compound & space group & theory & average on-site IFC (Ba) [N/m] & average on-site IFC (Mn) [N/m] & average on-site IFC (Zn) [N/m] & average on-site IFC (As) [N/m] & average on-site IFC (O) [N/m] \\
\hline
Ba$_{2}$MnZn$_{2}$As$_{2}$O$_{2}$ & I4/mmm, No. 139 & r2SCAN meta-GGA & 94 & 124 & 71 & 111 & 86 \\